Computed values

Crystal; Space group; Case; Functional; Result
Li3Al2GaO6; C2/m; -; r2SCAN+D3(BJ)-ATM; me* 0.54 m_e
Ca3BN3; P4/mmm; (110) face, 7.6 Å film; DFT (PBE); "mean nearest-neighbour (NN) spacing 1.890 Å; film thickness t from the outermost nuclear positions 5.062 Å; minimum interatomic distance 1.355 Å"